low-density a-InGaZnO4 model with ρ = 5.53 g·cm⁻³, In atom (neighbours O at 2.10, 2.11, 2.12, 2.14 and 2.35 Å; nearest metal Zn at 2.99 Å; 4.77 Å from the defect) at an O vacancy (charge +1; the missing O was bonded to 2 In and 1 Ga; nearest metals Ga at 1.8 Å, In at 2.4 Å, In at 3.0 Å, Zn at 3.1 Å and In at 3.4 Å)
functional: HSE06 on r2SCAN geometries
remark: a learned potential made the glass; it may ionize in a larger cell; this form is never the stable one in HSE06
integrated s spin density within the atom's PAW sphere: 0.004 electrons
spin-up minus spin-down p occupancy of the atom's PAW sphere: 0.002 electrons
nd↑ − nd↓ in the atom's PAW sphere: 0.000 electrons